Calculations on tetragonal ordered InSb0.5P0.5 in I-42d, #122 with hybrid DFT (HSE06) yield a calculated minimum direct energy gap of 0.76 eV. With DFT (r2SCAN), we obtain for rhombohedral WBi6O12 in R-3, #148 a volume of 15.5 A^3/atom. Calculations on AlSiTe3 in P-31m with r2SCAN+rVV10 yield a calculated band-gap energy of 1.39 eV. Calculations on orthorhombic Co3Mn2Si(001) in Cmmm, #65 with DFT (r2SCAN) yield a surface energy per unit area of 2.41 J/m2.